Calculated properties

| Crystal | System | Method | Remark | Energy of the transition state relative to the neutral dangling bond alone and HF in the gas [eV] |
|---|---|---|---|---|
| Sb_2O≡Ga• centre near the interface of Al2O3 on Ga-terminated GaSb(001) | 0.2 Å into the GaSb from interface 1, the upper cation-terminated (001) face of GaSb against Al2O3, total charge 0, reaction: Ga• + HF → Ga-F + H | HSE | one path at one site in one model; the released atom ends up bonded, not free; an end point may not be fully relaxed; more than one step, with one saddle converged; not checked against measurements | 0.73 |